DFT results

[DFT-LDA] trigonal Pt₂PdSe₆ [P-31m], two-dimensional structure, 2-layer stack: CBM depth below vacuum = 4.90 eV
[rSCAN] tetragonal RbClF(110) surface [I4/mmm], 8.4 Å thick film: CBM depth below vacuum = 2.86 eV
[mTASK] SiP [R-3m], sheet, 3 layers: CBM depth below vacuum = 3.63 eV
[DFT (PBEsol)] monoclinic InAl₅As₆(100) surface [C2], 6.1 Å thick film: CBM depth below vacuum = 4.94 eV
[DFT-LDA] monoclinic Pb₃Se₂Te(110) surface [P2/m], 7.6 Å thick film: CBM depth below vacuum = 4.18 eV
[HSE06+D3] orthorhombic GaSF [Pnnm], two-dimensional structure, number of layers: 1: CBM depth below vacuum = 4.31 eV
[HSE06 hybrid DFT] rhombohedral CuAlF₆(11-20) surface [R-3], 4.8 Å thick film: CBM depth below vacuum = 9.05 eV
[r²SCAN+rVV10] orthorhombic CaSn₂S₅ [Pmmn], two-dimensional structure, number of layers: 1: CBM depth below vacuum = 4.81 eV
[GAM] rhombohedral Li₂CaAg₂P₂(10-11) surface [R-3m], 10.9 Å thick film: CBM depth below vacuum = 3.11 eV
[HSE06+D3] N2S3Cl2 [P21], sheet, 3 layers (remark: doubtful): CBM depth below vacuum = 4.06 eV
[HSE06 hybrid DFT] trigonal HfWSi₂C₄(11-20) surface [P3m1], 8.0 Å thick film (remark: doubtful: this k-mesh is coarse for a metal): CBM depth below vacuum = 3.79 eV
[HSE06 hybrid DFT] RbIn₄I₅, (100)-oriented slab, parent-cubic {310} orientation, thickness of about 11 Å, with replacement of the outermost indium by gold: CBM depth below vacuum = 3.02 eV
[mTASK] In2Te5 [C2/m], sheet, 4 layers: CBM depth below vacuum = 3.61 eV
[HSE06 hybrid DFT] LaInOSe2 [Aem2], (110) surface, 7.9 Å film: CBM depth below vacuum = 3.59 eV
[DFT (PBEsol)] CsRbH2Cl4 [I422], (100) surface, 7.2 Å film: CBM depth below vacuum = 1.73 eV
[HSE06 hybrid DFT] monoclinic KAuCl₂(010) surface [C2/m], 14.8 Å thick film: CBM depth below vacuum = 2.07 eV